Calculated properties

bixbyite In2O3 (space group Ia-3), Si on In's site next to interstitial H, charge +2, on the In site with 6 O at 2.13 to 2.23 Å, atom: Si with 4 O at 1.67 to 1.69 Å, part of the defect by PBEsol ΔSCF on r²SCAN geometries (remark: such values missed their lab check; the frozen core may make Si's shifts 10 to 20% too large) -> Si 2p core-level shift with respect to Si_In in the +1 charge state -0.13 eV
Ru(0001)/amorphous SiO2/Ru(0001) with an excess of 1.1 O atoms nm⁻², Si atom (bonded to 4 O at 1.62 to 1.67 Å; 5.0 Å into the amorphous SiO2 from the electrode's outer plane) in a stack by LAK ΔSCF on r²SCAN geometries (remark: atoms' shifts narrowly missed their lab check; one small model of the interface; the shift's zero is unsure by a few tenths of an eV; the frozen core made Si's shifts 12% too large in test molecules) -> Si 2p binding energy shift relative to the average in amorphous SiO2 at 3 to 5.5 Å from the metal -0.21 eV
Si3N4 on polar-face GaN, Si atom (bonded to 3 N at 1.75 to 1.77 Å and 1 Si at 2.46 Å; 1.8 Å from the defect's centre; 2.2 Å into the amorphous Si3N4 from the interface at the Ga face (0001) of GaN) at an N vacancy (charge +1; 1.5 Å into the amorphous Si3N4 from the interface at the Ga face (0001) of GaN) in a stack by HSE06 ΔSCF (remark: atoms' shifts narrowly missed their lab check; one small model of the interface; a bond of the stack has broken; the frozen core made Si's shifts 12% too large in test molecules) -> ΔBE (Si 2p, same atom, with defect minus without) -0.35 eV
4H-SiC with SiO2 films on its polar faces, Si atom (bonded to 1 O at 1.61 Å and 3 C at 1.84 to 1.98 Å; 2.2 Å from the defect's centre; 0.2 Å into the 4H-SiC from the interface at the C face (000-1) of 4H-SiC) at interstitial C (charge +2; 2.3 Å into the 4H-SiC from the interface at the C face (000-1) of 4H-SiC) in a stack by HSE06 ΔSCF (remark: atoms' shifts narrowly missed their lab check; one small model of the interface; the frozen core made Si's shifts 12% too large in test molecules) -> ΔBE (Si 2p, same atom, with defect minus without) 2.24 eV
SiO2 on polar-face GaN, Si atom (bonded to 4 O at 1.58 to 1.68 Å; 2.4 Å from the defect's centre; 2.4 Å into the amorphous SiO2 from the interface at the N face (000-1) of GaN) at interstitial H (charge +1; 3.6 Å into the amorphous SiO2 from the interface at the N face (000-1) of GaN) in a stack by HSE06 ΔSCF (remark: atoms' shifts narrowly missed their lab check; one small model of the interface; the frozen core made Si's shifts 12% too large in test molecules) -> Si 2p CLS vs. mean BE inside defect-free a-SiO2 0.67 eV
4H-SiC, carbon-site vacancy, 4H polytype, charge -2, on the C site with 4 Si at 1.89 Å, atom: Si with 3 C at 2.14 to 2.16 Å and 3 Si at 2.46 to 2.47 Å, 1.2 Å from the defect by r²SCAN ΔSCF (remark: such values missed their lab check; the frozen core may make Si's shifts 10 to 20% too large) -> Si 2p binding energy shift with respect to the corresponding site in the pristine bulk -1.48 eV, ΔEB(Si 2p) relative to the perfect-crystal Si site average -1.46 eV, Si 2p initial-state CLS vs. the equivalent site in defect-free bulk -0.93 eV, final-state term of the Si 2p CLS (referenced to the equivalent site in the defect-free bulk) -0.55 eV
SiO2 on Si(001) under 1.5% biaxial compression, Si atom (bonded to 4 O at 1.59 to 1.63 Å; 5.4 Å into the amorphous SiO2 from the interface) in a stack by HSE06 ΔSCF (remark: atoms' shifts narrowly missed their lab check; one small model of the interface; the frozen core made Si's shifts 12% too large in test molecules; includes this model's interface dipole) -> Si 2p core-level shift with respect to the mean binding energy in the silicon interior 4.33 eV
zinc-blende GaAs (space group F-43m), Si on As's site next to a vacancy of As, charge 0, atom: Si with 4 Ga at 2.34 to 2.41 Å, part of the defect by r²SCAN ΔSCF (remark: such values missed their lab check; one k-point can split like atoms by about 0.3 eV; the frozen core may make Si's shifts 10 to 20% too large) -> Si 2p core-level shift with respect to Si_Ga in the +1 charge state -2.58 eV, initial-state Si 2p binding-energy shift with respect to the Si_Ga defect with charge +1 -2.50 eV, final-state relaxation contribution to the Si 2p BE shift (reference: Si on the Ga sublattice at charge +1) -0.08 eV